Simulation summary

| Compound | Space group | Case | Theory | Remark | Result |
|---|---|---|---|---|---|
| amorphous SiO2 with 4.1 OH per nm² | - | band of the Si-O stretch of OH bonded to Si (mixed with the bend of OH bonded to Si; motion of the slab's own bonds; the highest in wavenumber of 3 such; one mode per cell) at the reacting site after the step O-H* + SiMe3Cl → O-SiMe3* + HCl, 1.5 nm² cell | rev-vdW-DF2 | one small patch, and a learned potential made the glass; the product may have lower forms | mean bond length ⟨r⟩ of the stretching bonds 1.607 Å |
| ZrO2 in non-crystalline form | - | reaction Zr-O + H2S → Zr-SH + H-O of one molecule with one Zr-O bond, site: one bond selected for low TS energy, length: 2.23 Å, attacked Zr neighbours: 6 O, leaving O neighbours: 4 Zr, angles to the bond at O: 96°, 100°, 121° | r2SCAN+rVV10 | not checked against measurements; a learned potential made the glass; other bonds change too; the search is unsure in glasses with a metal | energy of the unreacted molecule adjacent to the bond vs. the isolated molecule and guest-free glass 0.82 eV |
| Si(111), with one F on each top Si atom, after adsorbing 6.9 F per nm² | - | 1.15 nm² cell | HSE06//r2SCAN+rVV10 | a rebuilt layer, which a real surface needn't reach; r2SCAN+rVV10 missed its lab check on level shifts | vacuum level shift relative to the unmodified surface, referenced to the electrostatic potential deep in the slab -0.11 eV |
| interstitial N at the metastable form of the coincidence interface of NiAl(110) with N-terminated wurtzite AlN(000-1) | - | one solute atom per 0.93 nm², matched at 8:11 surface cells, rotated by 12.4°, AlN strained by 3.7% and -2.7% | PBEsol | the same calculation in r2SCAN missed its lab check; an idealized interface, with no sites tried inside the AlN; the clean interface may be only metastable; may depend strongly on the coverage; the conductor would break within itself first; the fracture surfaces are metastable | change in Griffith work of interfacial separation per solute atom (Rice-Wang, negative if embrittling), solute on the NiAl fracture surface -0.82 eV |
| amorphous indium gallium zinc oxide with an atomic ratio of In:Ga:Zn = 1:4:1 | - | O atom (bonded to 2 In and 1 Ga at 1.94 to 2.12 Å), defect-free, melt-quenched sample 5 | HSE06 on r2SCAN geometries | such values missed their lab check; a learned potential made the glass | ¹⁷O quadrupolar coupling constant C_Q 3.90 MHz |
| hydroxylated HfO2(-111) of the monoclinic phase, with 2.3 terminal and 2.3 bridging OH groups per nm² | - | reaction O-H* + O-SiH3* → (O)2SiH2* + H2 (later ligand exchange; following O-H* + SiH3(NiPr2) → O-SiH3* + HNiPr2; the grafted Si is bonded to two O of the surface), in-plane supercell area of 1.31 nm² | r2SCAN+rVV10 | this method missed its lab check on barriers; a higher saddle may lie on the way; the saddle covers only a later part of the step | energy barrier 0.33 eV |
| acid-promoted hydrolysis of the Hf–N linkage in Hf(OH)3-NH2, a molecular model of surface-oxidised hafnium nitride, by H3O⁺ in the aqueous phase | - | 1 M etchant, +3 explicit H2O, hydrolytic cleavage | B3LYP-D4/C-PCM | this method missed its lab check; the metal has fewer neighbors than in many solids, so may react far more easily than its film; the metal may hold too few waters; ωB97M-V's barriers on metals are below measured ones | G(top) − G(bottom) at 25 °C for the two points that set the ωB97M-V barrier 59.2 kJ/mol |
| GaAs | No. 216 | substitutional C on the Ga site at the Ga core of the undissociated 60° dislocation, Burgers vector 1/2⟨110⟩, line along ⟨110⟩, glide plane (111), core structure: glide set, with a 5/7 ring and a single period, one defect per 16.0 Å of line | HSE06 on r2SCAN geometries | the same calculation in r2SCAN missed its lab check in Si | binding energy to the dislocation (positive = attractive) at a Fermi level 0.17 eV above the VBM 1.31 eV; binding energy to the dislocation (positive = attractive) at a Fermi level 1.08 eV above the VBM 2.53 eV |
| SiH2I on CoSi2(111), Si-terminated, precovered with iPr-amd (1.3 nm⁻²) | - | 1.49 nm² cell, iPr-amd: N,N'-diisopropylacetamidinate | r2SCAN+rVV10//rev-vdW-DF2 | the same calculation in rev-vdW-DF2 missed its lab check on clean surfaces | ΔE_form with SiH4, HI and H2 gases as the energy reference -2.08 eV |
| interstitial H near the interface of Si3N4 on the polar faces of GaN | - | 2.5 Å into the GaN from interface 2, the N face, (000-1), of GaN against Si3N4, bonded to 1 N at charge +1, bonded to 2 Ga at charge -1 | HSE06 | one site in one model; one charge is only metastable; the H stays a proton, with its electrons on the stack's own atoms; this method missed its lab check; includes rebonding | defect level above the GaN VBM for a change of charge from 0 to +1 with atoms frozen in the initial-state geometry 2.01 eV; Franck-Condon shift in the final state of the 0 → +1 charge transition 1.35 eV; total mass-weighted displacement, +1/0 9.4 amu^½ Å |
| Ti on the Si site at the (111) twin boundary in MnP-type NiSi | - | solute coverage 0.88 atoms/nm² | r2SCAN + Landauer transport | this method missed its lab check on pure metals' clean boundaries; may not be converged | added area-specific resistance vs. the undoped boundary 0.1 fΩ m²; RA 1.66 fΩ m²; ⟨R⟩, average electron reflection probability 50.4 %; Landauer conductance per unit area 0.3039 ×10¹⁵ S/m² |
| thermal ALD of NiAl on Al-terminated NiAl(100) from Ni(iPr-dad)2, then Al(C2H5)3 | - | doses: 10 Pa for 2 s then 100 Pa for 10 s, with 5 s purges, iPr-dad: 1,4-diisopropyl-1,4-diazabutadiene | a mean-field microkinetic model on r2SCAN+rVV10//rev-vdW-DF2 (worse than guessing on published processes) | this model missed its lab check; the model has no sink for the precursor's carbon, so any that stays limits growth; the cycles deposit an excess of the co-reactant's metal, with solid AlN favoured; the co-reactant alone keeps depositing its own metal; not yet steady | net number of Al atoms deposited per unit area per cycle at 300 °C 120 atoms/nm²; net number of Ni atoms deposited per unit area per cycle at 300 °C 0.00 atoms/nm²; net number of Al atoms deposited per unit area per cycle at 400 °C 1200 atoms/nm²; net number of Ni atoms deposited per unit area per cycle at 400 °C 0.00 atoms/nm² |
| Zn on Hf's site near the interface of amorphous HfO2 on amorphous InGa3Zn2O8 | - | 0.1 Å into the amorphous InGa3Zn2O8 from interface 1, at a site bonded to 6 O | HSE06 | one site in one model; a metastable level; includes a wider rearrangement of the stack; not converged with the cell's size; this method missed its lab check | E(0/-1) − E_V, with E_V of amorphous InGa3Zn2O8 1.79 eV; E_CBM(a-InGa3Zn2O8) − ε(0/-1) 1.08 eV; E(0/-1) − E_V, with E_V of amorphous HfO2 1.23 eV; E_CBM(a-HfO2) − ε(0/-1) 4.33 eV |
| As dangling bond with mixed Al/Ga/In back bonds (one of each) near the As-terminated In0.5Ga0.5As(001)/Al2O3 interface | - | 1.1 Å into the In0.5Ga0.5As from interface 1, the upper As-terminated (001) face of In0.5Ga0.5As against Al2O3, total charge 0, reaction: among the atoms of As-H + HF, a step that breaks As-H, Al-O and F-H and forms As-As, O-Al, O-Al, Al-O, Al-O and H-H | r2SCAN + transition-state theory with a kT/h prefactor | one path at one site in one model; a more direct path may be much lower; an end point may not be fully relaxed; may include a change elsewhere in the stack; not checked against measurements | log10 k_−1 (k_−1 in s⁻¹, reverse step, ZPE-corrected) at 125 °C -5.8; log10 k_−1 (k_−1 in s⁻¹, reverse step, ZPE-corrected) at 400 °C 2.1 |
| HfB2 | P6/mmm | K migration by the vacancy mechanism, on Hf's site, paired with a vacancy of Hf | PBEsol on r2SCAN geometries | not checked against measurements; may not be converged with the cell's size | impurity–vacancy binding energy (positive if attractive) -0.56 eV |
| amorphous In-Ga-Zn oxide (In:Ga:Zn = 1:1:4) | - | Zn atom (bonded to 4 O; to 5 O without the defect; 2.56 Å from the defect) at an O vacancy (charge +2; the missing O was bonded to 1 In, 1 Ga and 2 Zn; nearest metals Zn at 2.6 Å, In at 2.6 Å, Ga at 2.7 Å, Zn at 2.8 Å and Ga at 3.2 Å) | r²SCAN | such values missed their lab check; a learned potential made the glass | electric quadrupole interaction constant C_Q(⁶⁷Zn) 28.7 MHz; asymmetry parameter η of the electric field gradient tensor 0.12 |
| [Co(C2HO4)(H2O)5]²⁺(aq) | - | octahedral, singlet, ligand bound by 1 carboxyl O, protonated at carboxyl O; ligand, in any protonation state: oxalate | ωB97M-V/SMD//B3LYP-D4 with 12 explicit outer waters | a structure keeps a stray imaginary mode | total IAO charge of the explicit outer hydration shell 0.86 e |
| shorted FeCAP made of (001)-oriented Pca21 Hf0.5Zr0.5O2 and Mo(110) electrodes | - | 8 cation planes thick, ordered alloy, bcc Mo strained to fit the film, abrupt single-domain model, polarization counted from cubic fluorite, with Ta in place of the metal of the electrode's first plane at its top interface, polarized toward the top interface, planes counted from the interface that the polarization points away from | r2SCAN+rVV10 | not checked against measurements | average Bader charge of the cations in cation plane 7 2.66 e; average Bader charge of the cations in cation plane 8 2.17 e |
| the reaction HCOOH* → HCOO* + H* on Ir(111) precovered with 1.9 (MeCp) per nm² | - | 1.61 nm² cell | harmonic transition-state theory on RPBE//rev-vdW-DF2 | the reactant is unbound in this method, so this means little | log10(k_1/s⁻¹), forward step, T = 200 °C 12.7; log10(k_1/s⁻¹), forward step, T = 300 °C 12.7; log10(k_1/s⁻¹), forward step, T = 400 °C 12.7 |
| Si2H6 on Mo(321) with 3.6 preadsorbed N(CH3)2 per nm² | - | in-plane cell area 1.11 nm² | rev-vdW-DF2 | this method missed its lab check on clean surfaces; an adsorbed state may be short-lived; only a state on top of the layer, and a chemisorbed one may have been missed; it may split as it lands | adsorption energy E_ads (negative = bound) -0.28 eV |
| antisite titanium on the silicon sublattice of TiSi at 5.0 Å depth from the Si/Ti-terminated (210) surface | - | b shortest, a longest axis (b < c < a) | BEEF-vdW on rescaled rev-vdW-DF2 geometries | the same calculation in rev-vdW-DF2 missed its lab check on pure metals | formation energy of substitutional Ti on the Si site (referenced to the elemental solids) 2.66 eV |
| HfSiO4 | No. 141 | vanadium at the Hf position, net spin moment: 2 μB for charge -1, 3 μB for charge -2 | r²SCAN | such energies were too low in their lab check | classical (Franck-Condon) emission energy for radiative electron capture at charge -1 0.34 eV; vertical excitation energy from the defect level to the CBM, initial charge state -2 2.65 eV; vertical PL energy, valence band hole captured by the defect at q = -2 3.34 eV; E_opt (vertical), hole photoionization to the valence band from charge -1 5.66 eV |
| O dangling bond (backed by one Ge) with added H near the interface of GeO2 on Ge(110) | - | depth in a-GeO2 = 1.6 Å, relative to interface 1 | HSE06 | one site in one model; the defect moves or rebonds away from this site; its rebonding leaves an atom further out short of a bond; a lower structure may be missing; not checked against measurements | E_b(H) at constant q = 0 (vs. free H atom, E_b > 0 means bound) 3.77 eV; E_b vs. free H atom (E_F = E_V of Ge, positive if bound) 3.77 eV; binding energy relative to an isolated H atom with the Fermi level at Ge midgap (positive = bound) 3.77 eV |
| bare, unpassivated (0001) surface of the α polymorph of Al2O3 | - | Cl atom (bonded to Al of the surface) of the adsorbed product of the step SiCl3* → SiCl2* + Cl* (earlier: Si2Cl6 dissociates at its bond to SiCl3; SiCl3 = trichlorosilyl), 0.73 nm⁻² coverage | r2SCAN ΔSCF on r2SCAN+rVV10 geometries | not checked against measurements; the product may have lower forms | Cl 2p3/2 XPS chemical shift referenced to the Cl atom bonded to Si in the free Si2Cl6 molecule -2.80 eV; Cl 2p3/2 CLS in the initial-state approximation, relative to Cl bonded to Si in isolated Si2Cl6 molecules -2.15 eV; final-state component ΔE_final of the Cl 2p3/2 shift from Cl bonded to Si in Si2Cl6 gas -0.65 eV |
| polar orthorhombic (Pca21) Hf0.25Zr0.75O2 with Ti on 6.25% of the cation sites | - | stress-free, one quasi-random Zr23Hf7Ti2O64 cell, uniform polarization reversal with the polar and spacer layers swapping roles | PBEsol | not checked against measurements | energy of the switched state relative to the initial state, with the dopant sites unchanged 0.4 meV per formula unit; switched charge density along c divided by two (P_s) 53.8 μC/cm2 |
| a-InGaO (In:Ga = 2:1) | - | In atom (bonded to 6 O; 3.77 Å from the defect) at an O vacancy holding two H (charge +2; as one H on metal and a hydroxyl; the missing O was bonded to 1 In and 2 Ga; nearest metals Ga at 2.0 Å, Ga at 2.1 Å, In at 2.4 Å, In at 3.0 Å and Ga at 3.7 Å) | r²SCAN | such values missed their lab check, which had only other elements; a learned potential made the glass | ¹¹⁵In C_Q 191 MHz; asymmetry parameter η of the electric field gradient tensor 0.88 |
| CO2* scission to CO* + O* on Si-terminated ZrSi2 (021) (axis convention c < a < b) | - | - | RPBE//rev-vdW-DF2 | not checked against measurements | reaction energy at infinite separation of the adsorbed species -1.17 eV |
| excess W atom in non-crystalline LaAlO3 | - | lowest-energy site per supercell, averaged over supercells | r²SCAN | not checked against measurements; a learned potential made the glass | (+5/+6) transition level above the valence band 1.79 eV; (+4/+5) transition level above the valence band 1.87 eV; (+3/+4) transition level above the valence band 2.43 eV; (+2/+3) triple donor level above the valence band 2.86 eV; (+1/+2) double donor level above the valence band 3.18 eV; (0/+1) donor level above the valence band 3.29 eV |
| hydroxyl-covered (0001) face of hexagonal La2O3 with an areal density of 10.0 OH nm⁻² | - | reaction O-H* + TaCl5 → O-TaCl4* + HCl (first ligand exchange), A = 1.20 nm² per surface cell | r2SCAN+rVV10 | this method missed its lab check on barriers; a higher saddle may lie on the way; the saddle covers only a later part of the step; the saddle may be that of another motion | energy of the transition state above the separated reactants -2.50 eV |
| ZnSnO3 in non-crystalline form | - | reaction Zn-O + HCl → Zn-Cl + H-O of one molecule with one Zn-O bond, lowest obtained in a survey of bonds of the same type | rev-vdW-DF2 on r2SCAN+rVV10 geometries | the same calculation in r2SCAN+rVV10 missed its lab check on reaction energies; a learned potential made the glass; the search is unsure in glasses with a metal; includes a lasting rearrangement of the glass | energy of the product minus that of the free molecule plus the empty glass -0.16 eV |
| bare Ag(111) | - | ordered monolayer of the phosphonic acid C6H7O3P (R-PO(OH)2 → RPO3H* + ½ H2, R = phenyl), 3.97 molecules per nm², 2 per cell | rev-vdW-DF2 | - | ⟨N_bonds⟩ (molecule–surface) 2.5 per molecule; average length of the bonds between the molecule's oxygen and surface silver 2.32 Å |
| O vacancy capturing one H in amorphous In-Ti-O (In:Ti = 5:1) | - | site mean | r²SCAN | a learned potential made the glass; not checked against measurements; leaves out levels buried in the valence band, so may be too shallow; some of its traps are shallow in r2SCAN, and may ionise in a larger cell | occupied Kohn-Sham defect level with respect to the conduction band edge, charge -1 -0.49 eV |